Computed values

Compound  Symmetry  System  Theory  Result
HfZr4CN4  No. 160  -  vdW-DF-C09  density of states within about 0.2 eV of the Fermi level 0.313 states/eV per atom
FeCo5Ga4  No. 123  +1.6% biaxial strain in the (100) plane  GGA-PBEsol  density of states within about 0.2 eV of the Fermi level 0.528 states/eV per atom; spin polarisation near the Fermi level 9.23 %; largest spin moment on one atom 2.772 μB; mean in-plane stress, positive in tension 3.568 GPa
TaWIr3Co3  Amm2  at 5 GPa  GGA-PBEsol  density of states within about 0.2 eV of the Fermi level 0.674 states/eV per atom; spin polarisation near the Fermi level 1.34 %; largest spin moment on one atom 0.059 μB
Au2Pb5  No. 166  at 1.5 GPa  HSE06 hybrid DFT  density of states within about 0.2 eV of the Fermi level 0.411 states/eV per atom
YGa2  No. 191  -  MGGAC  density of states within about 0.2 eV of the Fermi level 0.351 states/eV per atom; mean Fermi velocity 6.849 10⁵ m/s
SrPdAl  P-62m  -  AM05  density of states within about 0.2 eV of the Fermi level 0.557 states/eV per atom
ZrPd2Sb  P63/mmc  on the lattice of ZrNi2Sb  HSE12  density of states within about 0.2 eV of the Fermi level 0.357 states/eV per atom
CoPtNi2Si5  No. 156  -  GGA-PBEsol  density of states within about 0.2 eV of the Fermi level 0.383 states/eV per atom
Y2Co5P2  No. 123  -  GGA-PBEsol  density of states within about 0.2 eV of the Fermi level 0.628 states/eV per atom; spin polarisation near the Fermi level -30.03 %; largest spin moment on one atom 0.453 μB
Sc6GaSi  No. 187  -  GGA-PBEsol  density of states within about 0.2 eV of the Fermi level 1.560 states/eV per atom
Mg2PdAl  No. 123  -2.4% uniaxial strain along [100]  WC  density of states within about 0.2 eV of the Fermi level 0.343 states/eV per atom; mean Fermi velocity 9.069 10⁵ m/s
4H-metallic silver  No. 194  -3% uniaxial strain along [0001]  SCC-DFTB (tight binding)  density of states within about 0.2 eV of the Fermi level 0.345 states/eV per atom; mean Fermi velocity 11.37 10⁵ m/s
NbZrSTe3  No. 156  -  rVV10  density of states within about 0.2 eV of the Fermi level 0.766 states/eV per atom
Nb5Ir  No. 65  at 4 GPa  DFT-LDA  density of states within about 0.2 eV of the Fermi level 0.595 states/eV per atom
TaPt2Se3Te3  No. 156  -  LAK  density of states within about 0.2 eV of the Fermi level 0.399 states/eV per atom
Pb2H3Br  P-3m1  -  v2-sregTM  density of states within about 0.2 eV of the Fermi level 0.016 states/eV per atom
TiMnCo6  No. 123  -  v2-sregTM  density of states within about 0.2 eV of the Fermi level 1.148 states/eV per atom; spin polarisation near the Fermi level -20.95 %; largest spin moment on one atom 1.078 μB
oP10-iron tetraboride  -  -1.5% biaxial strain in the (001) plane  M11-L  density of states within about 0.2 eV of the Fermi level 0.303 states/eV per atom
TaIr3Al2  P4/mmm  at 10 GPa  HSE06 hybrid DFT  density of states within about 0.2 eV of the Fermi level 0.215 states/eV per atom
Mo2Co3Ag2  No. 160  -  r2SCAN meta-GGA  density of states within about 0.2 eV of the Fermi level 0.664 states/eV per atom; spin polarisation near the Fermi level -12.67 %; largest spin moment on one atom 2.054 μB
Ca2Ir3As4  No. 99  on the lattice of Ca2Co3As4  GGA-PBEsol  density of states within about 0.2 eV of the Fermi level 0.399 states/eV per atom
BaCoRh4P2  Immm  -  r2SCAN meta-GGA  density of states within about 0.2 eV of the Fermi level 0.465 states/eV per atom
Sb6TeSe3  No. 6  +2.4% biaxial strain in the (100) plane  GGA-PBEsol  density of states within about 0.2 eV of the Fermi level 0.395 states/eV per atom; energy relative to the unstrained cell 7.387 meV/atom; mean in-plane stress, positive in tension 1.765 GPa
rutile-type tungsten(IV) oxide  -  +1% biaxial strain in the (100) plane  r2SCAN meta-GGA  density of states within about 0.2 eV of the Fermi level 0.311 states/eV per atom; energy relative to the unstrained cell 2.437 meV/atom; mean in-plane stress, positive in tension 3.689 GPa